r2SCAN with a full core hole predicts that an O atom (neighbours Ga at 1.90 Å (which has 4 O), Zn at 1.96 Å (5 O), In at 2.07 Å (4 O); 2.66 Å from the defect) at an O vacancy (charge 0; the missing O was bonded to 4 In; nearest metals In at 2.0 Å, In at 2.1 Å, In at 2.5 Å, In at 2.5 Å and Ga at 3.5 Å) in amorphous InGaZnO4 of low density (5.53 g/cm³) (remark: such values missed their lab check; a learned potential made the glass) has an oxygen K-edge absorption threshold shift ΔE relative to the same atom in the absence of the defect of -0.68 eV and an O K-edge NEXAFS centroid shift referenced to the same atom without the defect of -0.18 eV.